rev-vdW-DF2 run on α-cristobalite SiO2(101) with 4.9 single silanols per nm², band of the bend of CH bonded to two C and Hf (the 6th highest in wavenumber of 6 such; 3 modes per cell) at the reacting site before the step O-Hf(C5H5)(NMe2)(OH)* + H2O → O-Hf(C5H5)(OH)2* + HNMe2 (earlier: HfCp(NMe2)3 binds at O-H and loses NMe2 as HNMe2, then H2O replaces the grafted group's NMe2 with OH, releasing HNMe2), 1.6 nm² cell (remark: not checked against measurements) finished: infrared intensity (per cell, field normal to the surface) = 17 km/mol